PBEsol gives CdPb2S2Se [#156] a density of 7.614 g/cm³, a mean distance to the nearest neighbour of 2.847 Å, a lattice constant a of 4.104 Å, a lattice constant c of 10.02 Å and a mean distance from the Cd site to its 6 nearest neighbours of 2.785 Å. PBE+D3(BJ) gives the tungsten niobium sulfide WNbS4 [#187] a density of 6.229 g/cm³, a mean distance to the nearest neighbour of 2.435 Å, a lattice constant a of 3.225 Å, a lattice constant c of 11.99 Å and a mean distance from the Nb site to its 6 nearest neighbours of 2.449 Å. PBE+D3(BJ) predicts that Re4S5Se3 [P3m1] has a density of 8.931 g/cm³, a mean distance to the nearest neighbour of 2.424 Å, a lattice constant a of 3.155 Å, a lattice constant c of 24.62 Å and a mean distance from the Re site to its 6 nearest neighbours of 2.452 Å. PBE+D3(BJ) predicts that the zirconium tungsten sulfide ZrWS4 [#187] has a density of 5.788 g/cm³, a mean distance to the nearest neighbour of 2.484 Å, a lattice constant a of 3.329 Å, a lattice constant c of 12.05 Å and a mean distance from the W site to its 6 nearest neighbours of 2.447 Å. PBEsol gives the calcium lead titanium oxide CaPbTi2O6 [#123] a density of 6.227 g/cm³, a mean distance to the nearest neighbour of 2.089 Å, a lattice constant a of 3.881 Å, a lattice constant c of 7.773 Å and a mean distance from the Ti site to its 6 nearest neighbours of 1.942 Å. PBE predicts that SnMg2GeO6 [#146] has a density of 5.137 g/cm³, a mean distance to the nearest neighbour of 1.978 Å, a lattice constant a of 5.180 Å, a lattice constant c of 14.02 Å and a mean distance from the Sn site to its 6 nearest neighbours of 2.097 Å. PBEsol gives Ca2TiPbO6 [Fm-3m] a density of 5.525 g/cm³, a mean distance to the nearest neighbour of 2.122 Å, a lattice constant a of 8.033 Å and a mean distance from the Ca site to its 12 nearest neighbours of 2.841 Å. PBEsol predicts that MgScGaSnN4 [Pm] has a density of 4.887 g/cm³, a mean distance to the nearest neighbour of 2.013 Å, a lattice constant a of 5.360 Å, a lattice constant b of 3.369 Å, a lattice constant c of 5.903 Å and a β of the conventional cell of 90.19 °.